When Sr₂PdAg in P4/mmm, tetragonal is calculated with LDA, the density of states within about 0.2 eV of the Fermi energy is 0.493 states/eV per atom and the Fermi velocity averaged over the Fermi surface is 5.733 10⁵ m/s.

When Ni₂CuAl in I4/mmm, tetragonal (biaxial ε∥ = -0.5%, (001) plane) is calculated with rev-vdW-DF2, the density of states within about 0.2 eV of the Fermi energy is 0.331 states/eV per atom, the Fermi velocity averaged over the Fermi surface is 6.743 10⁵ m/s, the strain energy is 0.314 meV per atom and the mean in-plane normal stress in the tension-positive convention is -0.641 GPa.

When Ru2ZnP in P4/mmm is calculated with r2SCAN, the density of states within about 0.2 eV of the Fermi energy is 0.587 states/eV per atom, the Fermi velocity averaged over the Fermi surface is 3.964 10⁵ m/s, the intraband plasma frequency ωp (isotropic average) is 6.382 eV, the unscreened plasma energy in the basal plane is 6.686 eV, the intraband plasma frequency ωp (E ∥ c) is 5.723 eV and the direction-averaged ρλ is 8.881 10⁻¹⁶ Ω m².

We ran r2SCAN+SOC on CuInSn in R3̄m, rhombohedral and found that its density of states within about 0.2 eV of the Fermi energy is 0.350 states/eV per atom.

When GeSiCSn in P3m1 is calculated with MS-B86bl, the density of states within about 0.2 eV of the Fermi energy is 0.043 states/eV per atom.

We ran LDA on Cd5Se4Te in C2/m and found that its density of states within about 0.2 eV of the Fermi energy is 0.278 states/eV per atom.

When ZnLaAg₂ in R3̄m, rhombohedral (using the MgLaAg₂ cell parameters) is calculated with PBEsol, the density of states within about 0.2 eV of the Fermi energy is 0.768 states/eV per atom and the Fermi velocity averaged over the Fermi surface is 4.774 10⁵ m/s.

We ran optB86b-vdW on HfSnS₃Te in P3m1, trigonal and found that its density of states within about 0.2 eV of the Fermi energy is 0.267 states/eV per atom.

When In₄BiSb₃ in I4mm, tetragonal is calculated with r2SCAN-L, the density of states within about 0.2 eV of the Fermi energy is 0.331 states/eV per atom.

When TiAu₄Al₃ in P4/mmm, tetragonal is calculated with HSEsol, the density of states within about 0.2 eV of the Fermi energy is 0.228 states/eV per atom.

When Ca₂N₂H in C2/c, monoclinic is calculated with HSE06 (remark: doubtful: the k-mesh, or the interpolation on it, may be too coarse), the density of states within about 0.2 eV of the Fermi energy is 0.171 states/eV per atom.

We ran r2SCAN+rVV10 on MoPtNi₂ in Pmm2, orthorhombic and found that its density of states within about 0.2 eV of the Fermi energy is 0.756 states/eV per atom, its Fermi velocity averaged over the Fermi surface is 3.777 10⁵ m/s, its intraband plasma frequency ωp (isotropic average) is 5.298 eV, its direction-averaged ρλ is 8.343 10⁻¹⁶ Ω m² and its ΔE relative to I4̄m2 is 60.92 meV per atom.

When In₂Al₂AsSb₃ in R3m, rhombohedral (using the In₂Al₂PSb₃ cell parameters) is calculated with r2SCAN, the density of states within about 0.2 eV of the Fermi energy is 0.025 states/eV per atom.

We ran r2SCAN+rVV10 on Sc₂As in P4/nmm, tetragonal and found that its density of states within about 0.2 eV of the Fermi energy is 0.733 states/eV per atom.

When Y4In2O in I4/mmm is calculated with LDA (remark: doubtful: the average over energy may be far from the value at the Fermi level itself, and can even change the other way), the density of states within about 0.2 eV of the Fermi energy is 0.547 states/eV per atom.

We ran HSE06 on HfZrRu2Bi2 in P-4m2 and found that its density of states within about 0.2 eV of the Fermi energy is 0.987 states/eV per atom.